Calculated properties

r²SCAN predicts that WRe2Ni2Os (space group P21/m) has a volumetric mass density of 17.93 g/cm³, a formation energy with respect to competing phases of 86 meV/atom, a cohesion energy of 6.75 eV/atom and a DOS at the Fermi level of 0.62 per eV per atom.

r²SCAN predicts that GaZn2Ni2Mn5 (space group C2/m, #12) has a total magnetic moment per atom of 2.04 Bohr magnetons per atom.